DFT results

compound	system	theory	remark	initial-state O 1s binding-energy shift (relative to its element's mean in the defect-free film) [eV]	initial-state O 1s binding-energy shift (relative to the same atom without the defect) [eV]
underdense amorphous InGaZnO4 of density 5.24 g/cm³	O atom (bonded to 3 In and 1 Ga; 3.39 Å from the defect) at interstitial H (charge -1; as H on metal; nearest metals Ga at 1.6 Å, Ga at 1.8 Å, Ga at 2.6 Å, Zn at 2.7 Å and Zn at 3.4 Å)	r2SCAN	not checked against measurements; a learned potential made the glass; usually not the lowest form at this charge; without the cell's charged background, about 0.2 eV higher per unit of positive charge; with the core hole its sign may differ	-0.12	-0.12